compound; symmetry; experiment; theory; electronic contribution to the dielectric constant from r2SCAN
CuMg2BS4; I-4; -; r²SCAN; 5.26
germanium arsenide; C2/m; -; r²SCAN; 17.14
CaGeSe2; P2_1/c; -; r²SCAN; 9.30
RbScHBP2O9; P-1; -; r²SCAN; 2.66
PZT 75/25; Pm; -; r²SCAN; 5.64
ScSb15O24; Pm; -; r²SCAN; 4.76
Sc2Se2S; C2/m; -; r²SCAN; 8.11
Hg3OCl4; P213; -; r²SCAN; 3.98
MgCd2Se3; Cmc2_1; -; r²SCAN; 5.47
Zn5SeS4; I-4m2; -; r²SCAN; 5.61
LiSi3P3; Pmc2_1; -; r²SCAN; 9.14
Zr3WN6; Cmc2_1; -; r²SCAN; 8.71
YInSe3; R3m; -; r²SCAN; 6.93
CsLuCdTe3; Cmcm; -; r²SCAN; 6.11
GePN3; P2_1; -; r²SCAN; 4.36
2H-AuAlO2; -; -; r²SCAN; 7.55
gallium(III) nitride; -; electronic permittivity 5.35 (wurtzite, high-frequency); r²SCAN; 5.40
Cs3GaSe3; P2_1/c; -; r²SCAN; 3.84
Ca2NbO4Cl; Pbcm; -; r²SCAN; 3.27
Mg3Al2N4; C2/c; -; r²SCAN; 4.45
Cs2RbYCl6; Fm-3m; -; r²SCAN; 2.42
ZnBe2S3; Fdd2; -; r²SCAN; 5.15
K(HF)(H2PO4); P21/c; -; r²SCAN; 2.12
RhSbSe; P2_13; -; r²SCAN; 19.70
Ta2Mo2O11; R-3m; -; r²SCAN; 4.15
CuInSnS4; I-4; -; r²SCAN; 7.21
Cd3ZnTe4; P-43m; -; r²SCAN; 7.61
LaBiO2I2; Pmma; -; r²SCAN; 5.52
Na5Hf2F13; C2/m; -; r²SCAN; 2.02
carbon oxysulfide; R3m; -; r²SCAN; 2.53
In2TeSe2; I4_1md; -; r²SCAN; 5.95
MgGa2GeN4; I-42m; -; r²SCAN; 5.15